DFT results

| crystal | symmetry | method | result |
|---|---|---|---|
| Sc<sub>2</sub>IrPd | P4/mmm | r2SCAN | field gradient Vzz (Ir) -9.87 ×10²¹ V/m²; field gradient's asymmetry (Ir) 0.00 |
| Ca8Ga2Al | C2/m | r2SCAN | field gradient Vzz (Ga) -3.74 ×10²¹ V/m²; field gradient's asymmetry (Ga) 0.69; quadrupole coupling size (Ga) 15.5 MHz; highest NQR line (Ga) 8.33 MHz; field gradient Vzz (Al) 1.07 ×10²¹ V/m²; field gradient's asymmetry (Al) 0.37 |
| Ca<sub>2</sub>RhIrZn | Imm2 | r2SCAN | field gradient Vzz (Rh) 6.77 ×10²¹ V/m² |
| Y<sub>3</sub>Ru<sub>2</sub>Au | P4/mmm | r2SCAN | field gradient Vzz (Au) -15.2 ×10²¹ V/m²; field gradient's asymmetry (Au) 0.00 |